First-principles data

Sr2Mn2Sb2O (space group No. 194) by Meep, on r2SCAN+rVV10 with the gap of HSE06 → wire-grid extinction ratio (ER) at λ = 365 nm 25.7 dB, WGP transmittance at 365 nm 66 %
Ba4LaO5 (space group No. 79) by Meep, on r2SCAN → wire-grid extinction ratio (ER) at λ = 365 nm 0.4 dB, WGP transmittance at 365 nm 95 %
SrCaZn2 (space group No. 26) by Meep, on r2SCAN → wire-grid extinction ratio (ER) at λ = 365 nm 10.4 dB, WGP transmittance at 365 nm 53 %
Ga3S4 (space group No. 227) by Meep, on r2SCAN → wire-grid extinction ratio (ER) at λ = 365 nm 8.5 dB, WGP transmittance at 365 nm 83 %
Cu2TiAl (space group No. 225) by Meep, on r2SCAN → wire-grid extinction ratio (ER) at λ = 365 nm 28.9 dB, WGP transmittance at 365 nm 65 %
ZnInGeAs3 (space group I-42d), gap: own, wavelength: 365, period: 100, width: 30, height: 150 by Meep, on r2SCAN with the gap of VASP's r2SCAN → wire-grid extinction ratio (ER) at λ = 365 nm 32.1 dB, WGP transmittance at 365 nm 63 %
Y2HfN3 (space group Immm) by Meep, on r2SCAN → wire-grid extinction ratio (ER) at λ = 365 nm 9.2 dB, WGP transmittance at 365 nm 79 %
LuHgIn (space group No. 186), gap: HSE06, wavelength: 365, period: 100, width: 30, height: 150 by Meep, on PBEsol → wire-grid extinction ratio (ER) at λ = 365 nm 34.4 dB, WGP transmittance at 365 nm 69 %
HfAl2 (space group Fd-3m) by Meep, on r2SCAN → wire-grid extinction ratio (ER) at λ = 365 nm 33.1 dB, WGP transmittance at 365 nm 66 %
Nb6Co16Si7 G phase by Meep, on r2SCAN → wire-grid extinction ratio (ER) at λ = 365 nm 31.1 dB, WGP transmittance at 365 nm 67 %
LaZn9Al2 (space group No. 141) by Meep, on r2SCAN → wire-grid extinction ratio (ER) at λ = 365 nm 31.6 dB, WGP transmittance at 365 nm 75 %
Sc5SiTe5 (space group No. 12) by Meep, on r2SCAN+rVV10 → wire-grid extinction ratio (ER) at λ = 365 nm 23.4 dB, WGP transmittance at 365 nm 66 %
PbTe2 (space group No. 166) by Meep, on r2SCAN → wire-grid extinction ratio (ER) at λ = 365 nm 24.6 dB, WGP transmittance at 365 nm 65 %
MgTiIn2 (space group No. 123), gap: HSE06, wavelength: 365, period: 100, width: 30, height: 150 by an index that was given by hand (remark: with an index that was given by hand) → wire-grid extinction ratio (ER) at λ = 365 nm 28.5 dB, WGP transmittance at 365 nm 91 %, film refractive index at 365 nm 0.29, k (film, λ = 365 nm) 4.22
GdI4 (space group No. 12) by Meep, on r2SCAN with the gap of HSE06 → wire-grid extinction ratio (ER) at λ = 365 nm 0.5 dB, WGP transmittance at 365 nm 95 %
Ca2Co4Ge3P (space group No. 99) by Meep, on r2SCAN → wire-grid extinction ratio (ER) at λ = 365 nm 26.8 dB, WGP transmittance at 365 nm 65 %
fcc zinc by Meep, on r2SCAN → wire-grid extinction ratio (ER) at λ = 365 nm 29.5 dB, WGP transmittance at 365 nm 79 %
LiSrSb2 (space group No. 62) by Meep, on r2SCAN+rVV10 → wire-grid extinction ratio (ER) at λ = 365 nm 25.8 dB, WGP transmittance at 365 nm 66 %
Y5Re2O12 (space group No. 12) by Meep, on r2SCAN with the gap of HSE06 → wire-grid extinction ratio (ER) at λ = 365 nm 1.3 dB, WGP transmittance at 365 nm 87 %
Sc9Ni5Ge8 (space group Immm) by Meep, on r2SCAN → wire-grid extinction ratio (ER) at λ = 365 nm 28.0 dB, WGP transmittance at 365 nm 65 %
Na2CuFeO4 (space group P2/m), gap: HSE06, wavelength: 365, period: 100, width: 30, height: 150 by Meep, on r2SCAN+U → wire-grid extinction ratio (ER) at λ = 365 nm 11.6 dB, WGP transmittance at 365 nm 71 %
hcp scandium (space group No. 194), gap: HSE06, wavelength: 365, period: 100, width: 30, height: 150 by Meep, on r2SCAN → wire-grid extinction ratio (ER) at λ = 365 nm 18.5 dB, WGP transmittance at 365 nm 63 %
Sc5SbTe4 (space group I4/m) by Meep, on r2SCAN+rVV10 → wire-grid extinction ratio (ER) at λ = 365 nm 18.1 dB, WGP transmittance at 365 nm 70 %
HfTa2N (space group I4/mmm) by Meep, on r2SCAN → wire-grid extinction ratio (ER) at λ = 365 nm 28.7 dB, WGP transmittance at 365 nm 65 %
Cd2Ta2O7 (space group Fd-3m) by Meep, on r2SCAN with the gap of HSE06 → wire-grid extinction ratio (ER) at λ = 365 nm 0.1 dB, WGP transmittance at 365 nm 96 %
orthorhombic palladium diselenide by Meep, on r2SCAN+rVV10 → wire-grid extinction ratio (ER) at λ = 365 nm 26.1 dB, WGP transmittance at 365 nm 65 %
Th6IrSn2 (space group No. 189) by Meep, on r2SCAN → wire-grid extinction ratio (ER) at λ = 365 nm 26.4 dB, WGP transmittance at 365 nm 67 %
YScS2 (space group No. 166) by Meep, on r2SCAN → wire-grid extinction ratio (ER) at λ = 365 nm 1.4 dB, WGP transmittance at 365 nm 74 %
SrBiMn2O6 (space group No. 107) by Meep, on r2SCAN → wire-grid extinction ratio (ER) at λ = 365 nm 4.9 dB, WGP transmittance at 365 nm 88 %
Sc3Co4P4 (space group No. 71), gap: HSE06, wavelength: 365, period: 100, width: 30, height: 150 by Meep, on PBEsol → wire-grid extinction ratio (ER) at λ = 365 nm 28.8 dB, WGP transmittance at 365 nm 65 %
YCu4Si2 (space group No. 136) by Meep, on r2SCAN → wire-grid extinction ratio (ER) at λ = 365 nm 24.8 dB, WGP transmittance at 365 nm 65 %
GaZr4N3 (space group No. 194) by Meep, on r2SCAN → wire-grid extinction ratio (ER) at λ = 365 nm 17.1 dB, WGP transmittance at 365 nm 61 %